Within DD-PBE0 on HSE06 geometries, the magnesium-nitrogen pair (Mg_Hf–N_O) in o-HfO2 (Pca2_1) (charge +2, spin 1/2, on the O site with 3 Hf at a mean 2.10 Å, about C1 symmetry, nucleus: O with 4 Hf at 2.12 to 2.28 Å, 2.55 Å from the atom with the most spin) (remark: the electron may be partly the host's own) is found to have a ¹⁷O isotropic hyperfine coupling constant of -4.23 MHz, a uniaxial hyperfine constant b of the oxygen-17 nucleus (A∥ = a + 2b) of -2.76 MHz, an oxygen-17 quadrupole coupling constant (QCC) of -1.44 MHz and a net spin within the atom's Voronoi cell of 0.015 electrons.
Within DD-PBE0 on HSE06 geometries, the magnesium-zinc pair (Mg_Al–Zn_Al) in α-Al2O3 (charge +1, spin 3/2, about C1 symmetry, nucleus: O with 3 Al at 1.88 to 2.05 Å, 6.18 Å from the atom with the most spin) is found to have a ¹⁷O isotropic hyperfine coupling constant of -15.6 MHz, a uniaxial hyperfine constant b of the oxygen-17 nucleus (A∥ = a + 2b) of -38.0 MHz, an oxygen-17 quadrupole coupling constant (QCC) of -12.6 MHz and a net spin within the atom's Voronoi cell of 0.712 electrons.